DFT results

At the DD-PBE0 on HSE06 geometries level, the Cr_Ga defect in GaAs (charge -1, spin 2, about Cs symmetry, nucleus: As with 3 Ga at 2.41 to 2.44 Å and 1 Cr at 2.48 Å, 2.48 Å from the atom with the most spin) (remark: the isotropic part lacks core polarization) shows an isotropic ⁷⁵As hyperfine coupling a of -32.8 MHz and an axial ⁷⁵As hyperfine coupling b (A∥ = a + 2b) of -6.78 MHz.